Calculated properties

With DD-PBE0 on HSE06 geometries, we obtain for the Os_{Si} defect in β-Si3N4 (charge +1, spin 1/2, about Cs symmetry, nucleus: N with 2 Si at 1.75 Å and 1 Os at 1.96 Å, 1.96 Å from the atom with the most spin) an isotropic ¹⁴N hyperfine coupling a of -4.53 MHz, an axial ¹⁴N hyperfine coupling b (A∥ = a + 2b) of 1.35 MHz, a quadrupole coupling eQVzz/h of ¹⁴N of -2.95 MHz and a net spin on the atom (in its Voronoi cell) of 0.026 electrons. With PBEsol on HSE06 geometries, we obtain for Mn on Ga's site next to a vacancy of Ga in wurtzite GaN (space group P63mc) (charge +2, spin 5/2, about Cs symmetry, nucleus: N with 3 Ga at 1.93 Å, 3.89 Å from the atom with the most spin, mean of 2 alike) (remark: a state with opposed spins is lower; the ground state is unsure; not a gapped ground state in this method) an isotropic ¹⁴N hyperfine coupling a of 4.84 MHz, an axial ¹⁴N hyperfine coupling b (A∥ = a + 2b) of 6.25 MHz, a quadrupole coupling eQVzz/h of ¹⁴N of 3.00 MHz and a net spin on the atom (in its Voronoi cell) of 0.715 electrons. Calculations on the Zr_{Al} defect in AlN (charge -1, spin 1, about C3v symmetry, nucleus: N with 4 Al at 1.92 to 1.93 Å and 1 Zr at 2.66 Å, 2.66 Å from the atom with the most spin) with hybrid DFT (HSE06) yield an isotropic ¹⁴N hyperfine coupling a of -1.21 MHz, an axial ¹⁴N hyperfine coupling b (A∥ = a + 2b) of -0.74 MHz, a quadrupole coupling eQVzz/h of ¹⁴N of 0.81 MHz, a field-gradient asymmetry η of 0.00, a net spin on the atom (in its Voronoi cell) of 0.065 electrons and a net s spin on the atom (in its PAW sphere) of -0.001 electrons. With r2SCAN on HSE06 geometries, we obtain for a vacancy of B in h-BN (space group P63/mmc) (at the measured lattice, charge 0, spin 1/2, about C2v symmetry, nucleus: N with 2 B at 1.40 to 1.41 Å, with the most spin, mean of 2 alike) (remark: may be spin-contaminated; in a test radical the isotropic part was over 25% off the all-electron value) an isotropic ¹⁴N hyperfine coupling a of 90.7 MHz and an axial ¹⁴N hyperfine coupling b (A∥ = a + 2b) of 38.8 MHz. With r2SCAN on HSE06 geometries, we obtain for the (N_{O} + Ca_{Ga}) complex in β-Ga2O3 (charge +3, spin 1/2, on the O site with 3 Ga at a mean 1.91 Å and the Ga site with 6 O at a mean 2.00 Å, about C1 symmetry, nucleus: N with 2 O at 1.33 to 1.36 Å and 1 Ga at 2.24 Å, part of the defect and with the most spin) (remark: in a test radical the isotropic part was over 25% off the all-electron value) an isotropic ¹⁴N hyperfine coupling a of 58.5 MHz and an axial ¹⁴N hyperfine coupling b (A∥ = a + 2b) of 38.7 MHz. Calculations on Al on Si's site next to Al on Si's site in Si2N2O (space group Cmc21) (charge +1, spin 3/2, about C1 symmetry, nucleus: N with 2 Si at 1.77 Å and 1 Al at 1.90 Å, 2.88 Å from the atom with the most spin) with hybrid DFT (HSE06) yield an isotropic ¹⁴N hyperfine coupling a of 8.18 MHz, an axial ¹⁴N hyperfine coupling b (A∥ = a + 2b) of 12.2 MHz, a quadrupole coupling eQVzz/h of ¹⁴N of 4.63 MHz, a field-gradient asymmetry η of 0.39, a net spin on the atom (in its Voronoi cell) of 0.777 electrons and a net s spin on the atom (in its PAW sphere) of 0.018 electrons. With DD-PBE0 on HSE06 geometries, we obtain for the (N_{O} + Al_{La}) complex in A-La2O3 (charge +2, spin 1/2, on the O site with 4 La at a mean 2.39 Å, about C1 symmetry, nucleus: N with 1 O at 1.37 Å, 1 Al at 1.94 Å and 2 La at 2.65 to 2.88 Å, part of the defect and with the most spin) an isotropic ¹⁴N hyperfine coupling a of 25.7 MHz, an axial ¹⁴N hyperfine coupling b (A∥ = a + 2b) of 34.0 MHz, a quadrupole coupling eQVzz/h of ¹⁴N of -6.15 MHz and a net spin on the atom (in its Voronoi cell) of 0.675 electrons.